We ran transition-state theory on HSE06-D3(BJ)//r2SCAN+rVV10 on the reaction Ru(tmm)(CO)3 → Ru(tmm)(CO)2* + CO (Ru(tmm)(CO)3 = tricarbonyl(trimethylenemethane)ruthenium) at a full inhibitor layer of phenylphosphonic acid (bound by PhPO3H2 + OH* → PC6H6O3* + H2O; 3.4 per nm²), less one molecule per cell, on amorphous SiO$_2$ with 4.1×10¹⁴ OH/cm² (surface cell area 1.45 nm², p = 10 Pa) (remark: not checked against measurements; a higher saddle may lie on the way; an upper limit; from a constrained structure, not a true saddle; one patch of a glass that a learned potential made; the constraint may raise the top; the slab has a lower form; with estimated vibrations) and found that its decadic logarithm of the rate coefficient in s⁻¹ for reaction out of the adsorbed state at 250 °C is -19.8.
We ran transition-state theory on optB88-vdW//r2SCAN+rVV10 on the reaction Cl* + Hf(MeCp)2Me(OMe) → OMe* + Hf(MeCp)2MeCl (Hf(MeCp)2Me(OMe) = methoxo(methyl)bis(methylcyclopentadienyl)hafnium) on monoclinic HfO$_2$($\bar{1}$11) chlorinated to 2.3 Cl/nm² at terminal sites and 6.9 Cl/nm² at bridging sites (surface cell area 1.31 nm², p = 10 Pa) (remark: r2SCAN+rVV10 missed its lab check on sticking probabilities; includes the strain of a crowded layer; with estimated vibrations) and found that its decadic logarithm of the rate coefficient in s⁻¹ for reaction out of the adsorbed state at 250 °C is -6.5.
When the reaction Hf(NMe2)4 → C8H23HfN4* + H* (by C-H scission; Hf(NMe2)4 = tetrakis(dimethylamido)hafnium) at a full inhibitor layer of acetylacetone (enol) (bound by Hacac → C5H7O2* + H*; 2.6 per nm²) on clean (001) surface of C54-type TiSi$_2$ (surface cell area 1.57 nm², p = 10 Pa) is calculated with transition-state theory on rev-vdW-DF2//r2SCAN+rVV10 (remark: not checked against measurements; the slab has a lower form; with estimated vibrations), the decadic logarithm of the rate coefficient in s⁻¹ for reaction out of the adsorbed state at 250 °C is -7.7 and the log10 of the reaction probability at 250 °C is -22.1.
When the reaction O-H* + Ru(dmbd)(CO)3 → O-Ru(CO)3(dmbd·H)* (Ru(dmbd)(CO)3 = tricarbonyl(2,3-dimethylbutadiene)ruthenium) on hydroxylated hexagonal La$_2$O$_3$(0001) (10.0 OH/nm²) (surface cell area 1.20 nm², p = 10 Pa) is calculated with transition-state theory on optB88-vdW//r2SCAN+rVV10 (remark: r2SCAN+rVV10 missed its lab check on sticking probabilities; a lower path may exist; other bonds change too; the slab has a lower form; the surface has many forms, and lower ones may exist; with estimated vibrations), the decadic logarithm of the rate coefficient in s⁻¹ for reaction out of the adsorbed state at 250 °C is -4.0.
We ran transition-state theory on optB88-vdW//r2SCAN+rVV10 on the reaction [C4H9Si]H* + Ru(EtCp)2 → [C4H9Si]Ru(EtCp)* + EtCpH (Ru(EtCp)2 = bis(ethylcyclopentadienyl)ruthenium) at a full inhibitor layer of butylsilane (bound by SiH3(nBu) → SiC4H10* + H2; 6.3 per nm²), less one molecule per cell, on bare (0001) face of ruthenium (surface cell area 1.57 nm², p = 10 Pa) (remark: not checked against measurements; from a constrained structure, not a true saddle; the reference layer relaxed to a lower form; with estimated vibrations) and found that its decadic logarithm of the rate coefficient in s⁻¹ for reaction out of the adsorbed state at 250 °C is -70.2.
When the reaction Hf(MeCp)2Me2 → Hf(MeCp)Me2* + MeCp* (Hf(MeCp)2Me2 = dimethylbis(methylcyclopentadienyl)hafnium) at a full inhibitor layer of acetic acid (bound by AcOH → C2H3O2* + ½ H2; 7.4 per nm²) on bare (110) face of tungsten (surface cell area 1.48 nm², p = 10 Pa) is calculated with transition-state theory on optB88-vdW//r2SCAN+rVV10 (remark: not checked against measurements; a surface atom is drawn up, over an unknown barrier; from a constrained structure, not a true saddle; its electronic state is in doubt; the inhibitors move aside, over an unknown barrier; with estimated vibrations), the decadic logarithm of the rate coefficient in s⁻¹ for reaction out of the adsorbed state at 250 °C is -75.5.
We ran transition-state theory on HSE06-D3(BJ)//r2SCAN+rVV10 on the reaction O-[C3H9Si]* + MoO2Cl2 → O-MoO2Cl* + [C3H9Si]Cl at a full inhibitor layer of (dimethylamino)trimethylsilane (bound by SiMe3(NMe2) + H* → SiC3H9* + C2H7N; 3.0 per nm²) on hydroxylated ZrO$_2$($\bar{1}$11) in the monoclinic phase, with 4.5 bridging OH/nm² (surface cell area 1.33 nm², p = 10 Pa) (remark: not checked against measurements; from a constrained structure, not a true saddle; the top may be a constrained point on the way into the layer; with estimated vibrations) and found that its decadic logarithm of the rate coefficient in s⁻¹ for reaction out of the adsorbed state at 400 °C is 4.3 and its log10 of the reaction probability at 400 °C is -10.1.
We ran transition-state theory on HSE06-D3(BJ)//r2SCAN+rVV10 on the reaction Ru(dmbd)(CO)2* + H2 → Ru(dmbd)(CO)(H2)* + CO on wurtzite CoO(0001) with 5.7 bridging OH per nm² (a model of cobalt's native oxide), carrying the product of Ru(dmbd)(CO)3 → Ru(dmbd)(CO)2* + CO (surface cell area 1.40 nm², p = 10 Pa) (remark: not checked against measurements; a higher saddle may lie on the way; a lower path may exist; other bonds change too; the ligand could probably leave far faster unaided; with estimated vibrations) and found that its decadic logarithm of the rate coefficient in s⁻¹ for reaction out of the adsorbed state at 250 °C is -5.1.
We ran transition-state theory on rev-vdW-DF2//r2SCAN+rVV10 on the reaction MoCl5 → MoCl4* + Cl* at a full inhibitor layer of hexanethiol (bound by HexSH → C6H13S* + ½ H2; 5.9 per nm²) on bare (110) face of molybdenum (surface cell area 1.54 nm², p = 10 Pa) (remark: not checked against measurements; each molecule is taken to wait as the bound ion; from a constrained structure, not a true saddle; the adsorbed precursor is ionized, so this holds only at about one per cell; the inhibitors move aside, over an unknown barrier; the top may be a constrained point on the way into the layer; with estimated vibrations) and found that its decadic logarithm of the rate coefficient in s⁻¹ for reaction out of the adsorbed state at 400 °C is -8.8.
When the reaction CoCp(CO)2 → Co(CO)2* + C5H5* (CoCp(CO)2 = dicarbonyl(cyclopentadienyl)cobalt) at a full inhibitor layer of acetylacetone (enol) (bound by Hacac → C5H7O2* + ½ H2; 2.7 per nm²), less one molecule per cell, on bare (0001) face of cobalt (surface cell area 1.47 nm², p = 10 Pa) is calculated with transition-state theory on rev-vdW-DF2//r2SCAN+rVV10 (remark: not checked against measurements; from a constrained structure, not a true saddle; other bonds change too; with estimated vibrations), the decadic logarithm of the rate coefficient in s⁻¹ for reaction out of the adsorbed state at 250 °C is 2.5.
We ran transition-state theory on optB88-vdW//r2SCAN+rVV10 on the reaction MoCl5 → MoCl4* + Cl* at a full inhibitor layer of aniline (bound by aniline → C6H6N* + ½ H2; 2.4 per nm²), less one molecule per cell, on bare (110) face of tantalum (surface cell area 1.23 nm², p = 10 Pa) (remark: not checked against measurements; its electronic state is in doubt; with estimated vibrations) and found that its decadic logarithm of the rate coefficient in s⁻¹ for reaction out of the adsorbed state at 400 °C is 10.2.
When the reaction [C6H6N]* + Ru(tmm)(CO)3 → [C6H6N]Ru(tmm)(CO)2* + CO (Ru(tmm)(CO)3 = tricarbonyl(trimethylenemethane)ruthenium) at a full inhibitor layer of aniline (bound by aniline + OH* → C6H6N* + H2O; 2.7 per nm²), less one molecule per cell, on amorphous MoO$_3$ with an OH density of 4.1 nm⁻², as a model of native Mo oxide (surface cell area 1.46 nm², p = 10 Pa) is calculated with transition-state theory on HSE06-D3(BJ)//r2SCAN+rVV10 (remark: not checked against measurements; a structure isn't fully relaxed; from a constrained structure, not a true saddle; one patch of a glass that a learned potential made; with estimated vibrations), the decadic logarithm of the rate coefficient in s⁻¹ for reaction out of the adsorbed state at 250 °C is -8.3.
When the reaction O-[C8H11O2Si]* + MoCl5 → O-MoCl4* + [C8H11O2Si]Cl at a full inhibitor layer of trimethoxy(phenyl)silane (bound by SiPh(OMe)3 + H* → SiC8H11O2* + CH4O; 1.8 per nm²), less one molecule per cell, on amorphous Al2O3 with 7.2 OH per nm² (1.11 nm² cell, gas at 10 Pa) is calculated with transition-state theory on rev-vdW-DF2//r2SCAN+rVV10 (remark: not checked against measurements; an unconfirmed saddle; one patch of a glass that a learned potential made; the slab has a lower form; with estimated vibrations), the decadic logarithm of the rate coefficient in s⁻¹ for reaction out of the adsorbed state at 400 °C is 3.7.
We ran transition-state theory on HSE06-D3(BJ)//r2SCAN+rVV10 on the reaction [C5H7O2]* + TiCl4 → Cl* + [C5H7O2]TiCl3* at a full inhibitor layer of acetylacetone (enol) (bound by Hacac + OH* → C5H7O2* + H2O; 2.0 per nm²), less one molecule per cell, on amorphous TiO$_2$ with 4.1×10¹⁴ OH/cm² (surface cell area 1.46 nm², p = 10 Pa) (remark: not checked against measurements; from a constrained structure, not a true saddle; one patch of a glass that a learned potential made; with estimated vibrations) and found that its decadic logarithm of the rate coefficient in s⁻¹ for reaction out of the adsorbed state at 250 °C is 6.1.
When the reaction Ge-H* + MoOCl4 → Ge-Cl* + MoHOCl3 on Si0.5Ge0.5(100)-(2×1), with one H on each dimer atom (1.22 nm² cell, gas at 10 Pa) is calculated with transition-state theory on rev-vdW-DF2//r2SCAN+rVV10 (remark: this method missed its lab check on sticking probabilities; an electron probably moves on adsorption; one random arrangement of the alloy; with estimated vibrations), the decadic logarithm of the rate coefficient in s⁻¹ for reaction out of the adsorbed state at 250 °C is 4.9.
We ran transition-state theory on rev-vdW-DF2//r2SCAN+rVV10 on the reaction [C4H9S]* + SiH(NMe2)3 → NMe2* + [C4H9S]SiH(NMe2)2 (SiH(NMe2)3 = tris(dimethylamino)silane) at a full inhibitor layer of butanethiol (bound by BuSH → C4H9S* + ½ H2; 6.1 per nm²), less one molecule per cell, on bare (111) face of copper (surface cell area 1.48 nm², p = 10 Pa) (remark: not checked against measurements; from a constrained structure, not a true saddle; with estimated vibrations) and found that its decadic logarithm of the rate coefficient in s⁻¹ for reaction out of the adsorbed state at 250 °C is -22.2.
When the reaction N-[C6H12BO2]* + HfCl4 → N-HfCl3* + [C6H12BO2]Cl at a full inhibitor layer of pinacolborane (bound by HBpin + H* → BC6H12O2* + H2; 1.7 per nm²) on amorphous Si$_3$N$_4$ with 4.3 NH$_2$ and 4.3 NH per 100 Å² of surface (surface cell area 1.16 nm², p = 10 Pa) is calculated with transition-state theory on ωB97M-V//r2SCAN+rVV10 (remark: not checked against measurements; an unconfirmed saddle; its edge-sharing tetrahedra may be unusually reactive; one patch of a glass that a learned potential made; the slab has a lower form; with estimated vibrations), the decadic logarithm of the rate coefficient in s⁻¹ for reaction out of the adsorbed state at 250 °C is -4.2.
We ran transition-state theory on rev-vdW-DF2//r2SCAN+rVV10 on the reaction HfCp(NMe2)3 → Hf(C5H5)(NMe2)2* + NMe2* (HfCp(NMe2)3 = (cyclopentadienyl)tris(dimethylamido)hafnium) on bare WC(0001), ending in W (0.88 nm² cell, gas at 10 Pa) (remark: this method missed its lab check on sticking probabilities; crowded by its periodic images; with estimated vibrations) and found that its decadic logarithm of the rate coefficient in s⁻¹ for reaction out of the adsorbed state at 250 °C is 4.6.
We ran transition-state theory on rev-vdW-DF2//r2SCAN+rVV10 on the reaction Ru(cymene)(C6H7)* + H2 → RuH(C6H7)(cymene·H)* on Cu2O(100) with 5.6 bridging OH per nm² (a model of copper's native oxide), carrying the product of Ru(cymene)(chd) → C16H21Ru* + H* (by C-H scission, and then H2O leaves to the gas, taking the surface's OH with it) (1.43 nm² cell, gas at 10 Pa) (remark: not checked against measurements; a lower path may exist; the precursor's own reaction is doubtful; with estimated vibrations) and found that its decadic logarithm of the rate coefficient in s⁻¹ for reaction out of the adsorbed state at 250 °C is -3.1.
We ran transition-state theory on HSE06-D3(BJ)//r2SCAN+rVV10 on the reaction Mo(cht)(CO)3 → C10H7MoO3* + H* (by C-H scission; Mo(cht)(CO)3 = tricarbonyl(cycloheptatriene)molybdenum) on OH-terminated a-WO$_3$ (4.1 OH/nm²) as a model for tungsten native oxide (surface cell area 1.46 nm², p = 10 Pa) (remark: r2SCAN+rVV10 missed its lab check on sticking probabilities; a higher saddle may lie on the way; an unconfirmed saddle; an upper limit; one patch of a glass that a learned potential made; with estimated vibrations) and found that its decadic logarithm of the rate coefficient in s⁻¹ for reaction out of the adsorbed state at 250 °C is -5.7.
We ran transition-state theory on optB88-vdW//r2SCAN+rVV10 on the reaction MoO2Cl2 → MoO2Cl2* (between the inhibitors) at a full inhibitor layer of butanethiol (bound by BuSH → C4H9S* + H*; 4.4 per nm²), less one molecule per cell, on bare (010) surface plane of NiSi (Pnma indexing, shortest cell edge along b) (surface cell area 1.13 nm², p = 10 Pa) (remark: not checked against measurements; from a constrained structure, not a true saddle; the reference layer relaxed to a lower form; the slab has a lower form; the top may be a constrained point on the way into the layer; with estimated vibrations) and found that its decadic logarithm of the rate coefficient in s⁻¹ for reaction out of the adsorbed state at 400 °C is 9.1.
We ran transition-state theory on rev-vdW-DF2//r2SCAN+rVV10 on the reaction [C6H13BO2]* + Ru(tmm)(CO)3 → [C6H13BO2]Ru(tmm)(CO)2* + CO (Ru(tmm)(CO)3 = tricarbonyl(trimethylenemethane)ruthenium) at a full inhibitor layer of pinacolborane (bound by HBpin → HBpin*; 2.2 per nm²), less one molecule per cell, on pristine TiN(100) (surface cell area 1.78 nm², p = 10 Pa) (remark: not checked against measurements; from a constrained structure, not a true saddle; its electronic state is in doubt; with estimated vibrations) and found that its decadic logarithm of the rate coefficient in s⁻¹ for reaction out of the adsorbed state at 250 °C is -13.5.
We ran transition-state theory on ωB97M-V//r2SCAN+rVV10 on the reaction Mo(NtBu)2(NMe2)* + H2 → MoH(NtBu)(NHtBu)(NMe2)* on amorphous Ta$_2$O$_5$ substrate (OH density 4.7/nm²) after the Mo(NtBu)2(NMe2)2 precursor chemisorbs on O-H* and loses one amido ligand as dimethylamine to leave O-Mo(NtBu)2(NMe2)* (surface cell area 1.27 nm², p = 10 Pa) (remark: not checked against measurements; one patch of a glass that a learned potential made; the reference surface relaxed to a lower form; the slab has a lower form; with estimated vibrations) and found that its decadic logarithm of the rate coefficient in s⁻¹ for reaction out of the adsorbed state at 250 °C is -5.3.